Calculations on a Ga atom (bonded to 4 O; 3.20 Å from the defect) at an O vacancy holding one H (charge +1; as H on metal; the missing O was bonded to 1 Ga and 2 Zn; nearest metals Ga at 1.7 Å, Zn at 2.2 Å, Zn at 2.3 Å, Ga at 3.2 Å and Ga at 3.4 Å) in amorphous InGaZnO4 with HSE06 on r2SCAN geometries (remark: such values missed their lab check; a learned potential made the glass) yield a ⁷¹Ga NMR quadrupolar coupling parameter C_Q of -28.5 MHz.
Calculations on a Ga atom (bonded to 4 O; to 5 O without the defect; 3.52 Å from the defect) at an O vacancy holding one H (charge -1; as H on metal; the missing O was bonded to 3 Ga; nearest metals Ga at 1.5 Å, Ga at 1.7 Å, Ga at 2.2 Å, Ga at 2.9 Å and Ga at 3.4 Å) in Ga2O3 with an amorphous structure with r2SCAN (remark: such values missed their lab check; a learned potential made the glass; metals trap two of the electrons, and in HSE06 such forms are almost never as stable as charge +1; includes a lasting rearrangement of the glass) yield a ⁷¹Ga NMR quadrupolar coupling parameter C_Q of 17.7 MHz and a quadrupolar asymmetry of 0.70.